{"compound": "Bi₂CdK₄", "space_group": "R-3m", "system": "(11-20) facet, 9.1 Å thick film", "method": "N12-SX", "electron affinity χ [eV]": 2.35}
{"compound": "ordered Cd₀.₂Hg₀.₄Zn₀.₄Te", "space_group": "R3m", "method": "mBEEF", "remark": "doubtful: the gap is so narrow that the bands may be inverted", "effective mass of electrons [m_e]": 0.03}
{"compound": "Ca2AuBi", "space_group": "Fm-3m", "system": "(110) surface, 7.9 Å film", "method": "DFT (r2SCAN)", "remark": "doubtful", "workfunction [eV]": 3.26}
{"compound": "SnW₂TeS₃Se₂", "system": "2D sheet", "method": "DFT (r2SCAN)", "remark": "doubtful", "D(E) averaged from about 0.4 eV below to about 0.4 eV above EF [states/eV per atom]": 0.245, "alloy formation energy referenced to the corresponding W₂SnS₄Se₂ and W₂SnTe₄Se₂ sheets [meV atom⁻¹]": -9.861}